| crystal | symmetry | theory | calculated band gap [eV] |
|---|---|---|---|
| HgAl2Se2Te2 | C2 | GW (G0W0 from HSE06) | 2.38 |